Calculated properties

O vacancy near the amorphous ZrO2/amorphous Al2O3 interface, 0.1 Å into the amorphous Al2O3 from interface 1, at a site bonded to 1 Al + 2 Zr by HSE06 (remark: one site in one model; a metastable level; the glass itself may hold the carrier; a nearby site is lower; a lower state of another sort isn't counted; this method missed its lab check) → transition level above valence band of amorphous ZrO2 (0/-1) 4.38 eV, transition level below conduction band of amorphous ZrO2 (0/-1) 0.68 eV, transition level above valence band of amorphous Al2O3 (0/-1) 4.43 eV, transition level below conduction band of amorphous Al2O3 (0/-1) 1.01 eV